{"formula": "SrRuRhSi₂(100)", "sg": "I4̄m2", "case": "6.2 Å thick layer", "xc": "MGGAC", "calculated E_gap [eV]": 0.00}
{"formula": "MgCd₂S₃(100)", "sg": "Cmc2₁", "case": "18.4 Å thick layer", "xc": "GGA-PBEsol", "surface energy γ [J/m²]": 0.42}
{"formula": "La4CoBiSb", "sg": "Amm2", "xc": "GGA-PBEsol", "aggregate compressional wave velocity V_P [km s⁻¹]": 3.277, "shear sound speed (polycrystalline) [km s⁻¹]": 1.739, "Debye temperature from elastic wave velocities [K]": 188.7}
{"formula": "Zr₈N₂O", "sg": "C2/m", "xc": "r2SCAN+rVV10", "average DOS within approximately ±0.4 eV of the Fermi level [states/eV per atom]": 0.559}